Calculated properties

According to DFT (r2SCAN), Gd3Mg4Ag8 (space group Fm-3m, #225) has a G of 24 GPa and a Young's modulus of elasticity of 64 GPa.
According to DFT (r2SCAN), Mn2PdAu2 (space group I4/mmm, #139) has a G of 31 GPa and a Young's modulus of elasticity of 85 GPa.
At the DFT (r2SCAN) level, Sc2Ni3GeSi4 (space group Ibam, #72) shows a G of 64 GPa and a Young's modulus of elasticity of 169 GPa.
According to DFT (r2SCAN), Sr2LuTaO6 (space group Fm-3m) has a G of 88 GPa and a Young's modulus of elasticity of 223 GPa.
According to r2SCAN+U, FeO(OH) (space group P213, #198) has a G of 99 GPa and a Young's modulus of elasticity of 250 GPa.
According to r2SCAN+rVV10, YPaO4 (space group I41/amd, #141) has a G of 91 GPa and a Young's modulus of elasticity of 239 GPa.
According to r2SCAN+rVV10, Ba2P2Se6 (space group P21/c, #14) has a G of 13 GPa and a Young's modulus of elasticity of 34 GPa.
At the r2SCAN+rVV10 level, layered LiRhO2 shows a G of 61.1 GPa and a Young's modulus of elasticity of 160 GPa.
At the r2SCAN+rVV10 level, K3Ta3Si2O13 (space group P-62m, #189) shows a G of 82 GPa and a Young's modulus of elasticity of 199 GPa.
According to r2SCAN+rVV10, TaO2F (space group P4/mmm, #123) has a G of 97 GPa and a Young's modulus of elasticity of 250 GPa.
According to DFT (r2SCAN), HfRe2 (space group P63/mmc, #194) has a G of 79 GPa and a Young's modulus of elasticity of 216 GPa.
At the DFT-PBE level, MgIn3 (space group P4/mmm, #123) shows a G of 8 GPa and a Young's modulus of elasticity of 22 GPa.
At the r2SCAN+U level, NiB2O4 (space group C2/c) shows a G of 124.9 GPa and a Young's modulus of elasticity of 313 GPa.
According to DFT (r2SCAN), WO3 (space group P4/nmm) has a G of 98 GPa and a Young's modulus of elasticity of 245 GPa.
At the DFT (r2SCAN) level, GdB2C2 (space group P4/mbm, #127) shows a G of 131.1 GPa and a Young's modulus of elasticity of 317 GPa.
According to DFT-PBE, Ir4Cu2B3 (space group Amm2, #38) has a G of 97 GPa and a Young's modulus of elasticity of 256 GPa.
At the r2SCAN+rVV10 level, BaTe3 (space group P-421m, #113) shows a G of 20 GPa and a Young's modulus of elasticity of 49 GPa.
According to DFT (r2SCAN), Lu2MgSe4 (space group Cmmm) has a G of 42 GPa and a Young's modulus of elasticity of 102 GPa.
According to DFT (r2SCAN), Li2GeO3 (space group C2/c, #15) has a G of 110.7 GPa and a Young's modulus of elasticity of 262 GPa.
At the r2SCAN+rVV10 level, NaNb(AsO4)2 (space group C2/m, #12) shows a G of 32 GPa and a Young's modulus of elasticity of 78 GPa.
At the DFT (r2SCAN) level, MgTiN2 (space group I41/amd, #141) (non-spin-polarized) shows a G of 173 GPa and a Young's modulus of elasticity of 415 GPa.
At the DFT-PBE level, Co2NiSi6 (space group P-3m1, #164) shows a G of 71 GPa and a Young's modulus of elasticity of 187 GPa.
According to DFT (r2SCAN), Gd3Ag7In2 (space group I4/mmm) has a G of 19.1 GPa and a Young's modulus of elasticity of 53 GPa.
According to r2SCAN+rVV10, K4AgInTe4 (space group I222, #23) has a G of 7 GPa and a Young's modulus of elasticity of 19 GPa.
At the DFT (r2SCAN) level, Ba2In2O5 (space group Ima2, #46) shows a G of 42 GPa and a Young's modulus of elasticity of 111 GPa.
At the DFT (r2SCAN) level, GdS2 (space group P21/c, #14) shows a G of 46 GPa and a Young's modulus of elasticity of 117 GPa.
At the DFT-PBE level, Nd2FeOs3B4 (space group C2, #5) (non-spin-polarized) shows a G of 60 GPa and a Young's modulus of elasticity of 162 GPa.
According to DFT-PBE, Be4B (space group P4/nmm, #129) has a G of 151 GPa and a Young's modulus of elasticity of 332 GPa. Experiment gives it a shear modulus of 135 GPa (ceramic, contains BeO and BeB2 impurities and some porosity).
At the r2SCAN+rVV10 level, Pb6Mg2Ge11O30 (space group P3, #143) shows a G of 42 GPa and a Young's modulus of elasticity of 102 GPa.
At the r2SCAN+rVV10 level, Mn2PdTe3 (space group P-6m2, #187) shows a G of 22 GPa and a Young's modulus of elasticity of 59 GPa.
According to DFT (r2SCAN), Cu3Au3Si (space group R-3m, #166) has a G of 33 GPa and a Young's modulus of elasticity of 93 GPa.
At the DFT (r2SCAN) level, BiCdO2F (space group P-1) shows a G of 18 GPa and a Young's modulus of elasticity of 47 GPa.